When RbHgPuS3 (space group Cmcm) is calculated with r2SCAN+rVV10, the rubidium 4p occupation number per atom is 6.0, the band center ε_4p − E_VBM of occupied Rb states is -11.57 eV, the mercury 5d occupation number per atom is 9.9, the band center ε_5d − E_VBM of occupied Hg states is -7.87 eV, the plutonium 6d occupation number per atom is 2.1 and the plutonium 5f occupation number per atom is 5.4.
We ran r2SCAN meta-GGA on Pt2Pd7 (space group P-31m) and found that its magnetisation μ0M is 0.31 T and its spin polarisation P(EF) is -47 %.
We ran HSE06 hybrid DFT on NiRh2Se4 (space group C2/m) and found that its calculated electronic band gap is 0.1 eV.
When ordered Cs0.4Rb0.6Cl (space group C2/m) is calculated with r2SCAN+rVV10 shifted to the HSE06 gap, the long-wavelength refractive index is 1.56, the high-frequency dielectric constant is 2.42, the index of refraction at 589 nm is 1.57, the birefringence in the long-wavelength limit is 0.007, the birefringence Δn at 589 nm is 0.007 and the reciprocal dispersive power is 49.
We ran HSE06 hybrid DFT on Rb3P11 (space group Pbcn) and found that its calculated minimum direct energy gap is 2.62 eV and its calculated band gap including spin-orbit coupling is 2.61 eV.
When CaPdF5 (space group Immm) is calculated with r2SCAN shifted to the HSE06 gap, the long-wavelength refractive index is 2.02, the high-frequency dielectric constant is 4.07, the index of refraction at 589 nm is 2.46, the birefringence in the long-wavelength limit is 1.021, the birefringence Δn at 589 nm is 1.882 and the direct-transition absorption onset at α = 1 × 10⁴ cm⁻¹ is 2.45 eV.
When Co6HfGe6 (space group P6/mmm) is calculated with r2SCAN meta-GGA, the single-crystal elastic constant C11 is 324 GPa, the single-crystal elastic constant C12 is 93.5 GPa, the single-crystal elastic constant C13 is 117 GPa, the single-crystal elastic constant C33 is 446 GPa and the single-crystal elastic constant C44 is 92.9 GPa.
We ran r2SCAN+rVV10 on NpY3Cs4Te8 (space group R-3m) and found that its on-site magnetic moment m_Np is 3.83 μ_B.